{"compound": "Ti₂WMoTe₈", "space_group": "P6̄m2", "system": "neutral Ti vacancy, 48-atom cell, from the pure elements", "method": "rVV10", "remark": "doubtful: the cell, or its vacuum, may be too small for this result", "formation energy [eV]": 2.54}
{"compound": "CeRuAsO", "space_group": "P4/nmm", "system": "(101) surface, 10.8 Å film", "method": "PBEsol", "spin polarisation near the Fermi level [%]": 72.63, "largest spin moment on one atom [μB]": 0.540}
{"compound": "SnGeSe₃", "space_group": "P2₁/c", "method": "HISS", "computed band gap [eV]": 1.72}
{"compound": "CaSn2Sb", "space_group": "P4/mmm", "system": "neutral Sn interstitial, 32-atom cell, from the pure elements", "method": "r2SCAN", "formation energy [eV]": 1.61}
{"compound": "Ga3Al3P4As2", "space_group": "Pm", "system": "neutral Al vacancy (site 3 of 3), 24-atom cell", "method": "HSE06", "remark": "doubtful: the moment doesn't fit the electron count, so bands are partly filled on this k-mesh", "computed widest gap near the Fermi level [eV]": 1.205, "computed gap between filled and empty levels [eV]": 0.000, "net spin moment of the cell [μB]": 1.5, "largest spin moment on one atom [μB]": 0.424}
{"compound": "Ca₄Pd₂Au", "space_group": "R3̄m", "method": "PET-MAD-S 1.6 (machine-learned potential)", "elastic constant C44 [GPa]": 22.19, "Poisson's ratio (Hill average)": 0.331, "longitudinal speed of sound in a polycrystal [km/s]": 3.498, "transverse speed of sound in a polycrystal [km/s]": 1.759, "elastic Debye temperature [K]": 199.8}
{"compound": "SnGe₃STeSe₂", "space_group": "Pm", "method": "AM05", "remark": "doubtful: the cell and its end members may not have kept one structure", "energy of mixing from SnGe3STe3 and SnGe3SSe3 in the Pm structure [meV/atom]": -6.652}
{"compound": "ZrMoN₂(010) surface", "space_group": "Pnma", "system": "7.6 Å film", "method": "PET-MAD-S 1.6 (machine-learned potential)", "surface energy [J/m²]": 2.51}
{"compound": "Ti₅Si(100) surface", "space_group": "Cmmm", "system": "7.8 Å film", "method": "PBEsol", "surface energy [J/m²]": 1.89}
{"compound": "MgAgSn", "space_group": "F-43m", "system": "(110) surface, 18.2 Å film", "method": "HSE06", "computed band gap [eV]": 0.00}
{"compound": "GaSiO₃(112̄0) surface", "space_group": "P3̄1m", "system": "9.4 Å film", "method": "HSE06", "electron affinity [eV]": 3.43}
{"compound": "UFe₂P₂", "space_group": "P4/nmm", "system": "substitutional Mn on the Fe site (4-fold site), 12.5% Mn", "method": "AM05", "net spin moment of the cell [μB]": 0.014, "largest spin moment on one atom [μB]": 0.005}
{"compound": "La₂Pd₅Si₂", "space_group": "P4/mmm", "system": "neutral La vacancy (12-fold site), 36-atom cell", "method": "r2SCAN", "mean outward shift of the defect site's first shell of neighbours [Å]": -0.093, "largest shift of a host atom [Å]": 0.122}
{"compound": "CoRh₃Ni₄Cu₆", "space_group": "Pm", "method": "PET-OMat-S (machine-learned potential)", "shear modulus (Hill average) [GPa]": 75.23, "Young's modulus (Hill average) [GPa]": 196.4, "highest zone-centre vibration of the computed cell [cm⁻¹]": 278.9, "energy of mixing from Co2Ni2Cu3 and Rh2Ni2Cu3 in the R-3m structure [meV/atom]": 2.886, "Poisson's ratio (Hill average)": 0.305, "longitudinal speed of sound in a polycrystal [km/s]": 5.277}
{"compound": "CaPt₃B", "space_group": "P6̄m2", "system": "neutral Pt vacancy, 30-atom cell", "method": "r2SCAN", "density of states within about 0.4 eV of the Fermi level [states/eV per atom]": 0.221}
{"compound": "Ga₃Al₂SbN₃As₃(101̄0) surface", "space_group": "P31m", "system": "15.4 Å film", "method": "PBEsol", "electron affinity [eV]": 4.21}